Calculated properties

| crystal | symmetry | functional | result |
|---|---|---|---|
| In1 La1 Rh1 | P6̄2m | r2SCAN meta-GGA | unscreened Drude plasma energy 3.18 eV; smallest principal Drude plasma energy ħω_p 2.76 eV; energy of the lowest plasmon mode 12.30 eV; solar absorptance αs (opaque) 42 %; daylight transmission at 10 nm thickness 23 %; width of the energy range where the principal components of Re ε differ in sign 0.00 eV |
| Ba4 Cu2 O7 | P2₁/c | HSE06 hybrid DFT | calculated bandgap 2.16 eV |